Simulation summary

Compound; Symmetry; Theory; Remark; ΔH_f [eV/atom]
Si3CGe2; No. 156; DFT-PBE; -; 0.33
BiPTa2O4Se4; No. 8; DFT-PBE; -; -1.33
Ni3Zn3GaBi; No. 38; DFT-PBEsol; -; 0.02
Ru3VO6; No. 146; DFT-PBE; doubtful; -1.27
CaAu3; No. 139; PET-MAD-S 1.6 (machine-learned potential); -; -0.57
CaNi2B2O6; I-42m; PBE+U; -; -2.37
SrBaRhO4; I4mm; DFT-PBE; doubtful: it includes the strain energy of another functional's geometry; -1.90
Li4AgInPb2; No. 166; TPSS; doubtful: it includes the strain energy of another functional's geometry; -0.22
Pb2TiMnO6; No. 123; DFT (LDA); -; -2.19
Mg2MnB6; No. 12; MACE-MPA-0 (machine-learned potential); -; -0.18
In3N2Sb; No. 119; DFT (LDA); -; 0.08
ordered Mg2BiBr0.5Cl0.5; No. 10; DFT-PBE; doubtful: the cells may differ in a second way, such as a distortion that only some of them made, so their differences needn't come from the stated change; -0.69
AgPbAs; No. 131; DFT (LDA); doubtful: it includes the strain energy of another functional's geometry; 0.31
ordered In0.8Ga0.2Sb0.4As0.6; No. 160; DFT-PBE; -; -0.16
Mn2FeCuSb2; R3m; SCAN; doubtful: it includes the strain energy of another functional's geometry; -0.04
ordered Sn0.375Ge0.375Si0.25; No. 156; DFT-PBEsol; -; 0.13